{"compound": "rocksalt InSe", "system": "(331) facet", "method": "r2SCAN", "surface energy [J m⁻²]": 0.15}
{"compound": "MgFeGaO4", "space_group": "Imma", "method": "r2SCAN", "crystal elongation from the Wulff construction": 1.02, "equilibrium crystal shape (ECS) flatness": 1.06, "fractional area of the dominant set of symmetry-equivalent faces on the Wulff polyhedron [%]": 39, "weighted surface energy of the Wulff shape [J m⁻²]": 1.343, "formation energy of a 5-nanometer particle [eV per atom]": -2.060, "degree of sphericity of the equilibrium crystal habit": 0.91}
{"compound": "Ti5VC3", "space_group": "C2/m", "system": "(010) surface", "method": "RPBE", "ΔE_H (RPBE) [eV]": -1.12}
{"compound": "ScPdPt6", "space_group": "P4/mmm", "system": "interstitial O", "method": "r2SCAN", "single-atom oxygen binding energy in the host [eV]": -0.49, "lattice volume expansion due to a single oxygen interstitial [Å³]": 10.3, "net cell magnetic moment change ΔM for one added O atom [μB]": 0.00}
{"compound": "Zn15Ag2Sc2", "space_group": "R-3m", "system": "(0001) facet", "method": "RPBE", "remark": "on the ScZn3 side of (0001), next to Sc and Zn", "E_ads(dissociated CH4, adjacent fragments, RPBE) [eV]": 0.55}
{"compound": "V2TaC2", "space_group": "R-3m", "method": "PBEsol", "shear modulus [GPa]": 137, "Young's modulus of elasticity [GPa]": 348}
{"compound": "MgHgTeSe", "space_group": "R3m", "method": "r2SCAN+rVV10", "theoretical density [g cm⁻³]": 5.88, "energy above the lowest-energy combination of other phases [meV atom⁻¹]": 98, "cohesive energy [eV per atom]": 2.66}
{"compound": "AuCu3-type Sn3Gd", "system": "(111) facet, slab: large", "method": "r2SCAN", "E_ads(N) from r2SCAN [eV]": 0.47}